Calculated properties

Zr(NMe2)4 adsorbed on α-cristobalite SiO2(101) with 4.9 F per nm², intact molecule, surface coverage 0.61 nm^-2 by r2SCAN+rVV10 (remark: at best metastable, as a reacted form is lower in r2SCAN+rVV10) => shortest bond from adsorbate Zr to surface F 2.28 Å, shortest bond from adsorbate N to surface Si 1.85 Å, largest change in Zr-N bond length on adsorption 0.273 Å, largest change in C-N bond length on adsorption 0.037 Å, largest change in C-H bond length on adsorption -0.013 Å